According to r²SCAN+U, Rb2NaPu3O12 (rubidium sodium plutonium oxide) (R-3m, No. 166) has a Js of 0.037 T.
At the r²SCAN+rVV10 shifted to the HSE06 gap level, Li2IBr·2H2O (Pmm2, No. 25) shows a direct optical absorption onset E_onset at 1 μm⁻¹ of 5.25 eV, a calculated offset of the absorption onset above the band gap of 0.25 eV, a direct optical absorption onset E_onset at 10 μm⁻¹ of 6.05 eV, an optical absorption coefficient for vertical transitions at a wavelength of 589 nm of 0.00 per μm and a photovoltaic efficiency limit of a 0.5 μm film from direct optical transitions of 0.0 %.
According to r²SCAN+rVV10, AgMg2SnSe4 (I-42m) has a DOS at the Fermi level of 0.31 per eV per atom.
At the r²SCAN+rVV10 level, K3Y2ScS6 (potassium yttrium scandium sulfide) (C2/m, No. 12) shows an a-axis hole mass mh,a of 0.61 m0, a hole effective mass along the b axis of 0.61 m0 and an out-of-plane hole effective mass (⊥ ab) of 4.0 m0.
At the r²SCAN+rVV10 level, CsRbReO4 (cesium rubidium rhenium oxide) (I-4, No. 82) shows a V/N of 28.1 Å³ per atom.
At the r²SCAN level, YMnNiSi2 (I-4m2) shows a reflectivity at 450 nm of 43 %, a reflectivity at 550 nm of 46 %, a reflectivity at 633 nm of 46 % and a reflectivity at 650 nm of 46 %.
At the HSE level, Na2InAsTe4 (P2/m) shows a calculated bandgap energy of 0.52 eV.
At the r²SCAN+rVV10 level, Cs2P3Se6 (P21/c, No. 14) shows a conduction-band effective mass of 0.55 m0.